PBEsol ΔSCF on r2SCAN+rVV10 geometries gives a surface Rh atom (bonded to 9 Rh, and to Cl and W of the adsorbate; 0.1 Å above the adsorbate-free surface's top heavy atom; one of 2 alike) beside the adsorbed product of the step WCl5 → WCl4* + Cl* on Rh(111) (clean surface) (adsorbate coverage of 1.01 per nm²) (remark: its lab check passed, but had no case like this; the product may have lower forms) a Rh 3d5/2 core-level binding energy relative to E_F (calibrated against one experimental peak) of 306.99 eV and a rhodium 3d5/2 core-electron binding energy shift (ΔCEBE) from the same level in the substrate of -0.23 eV.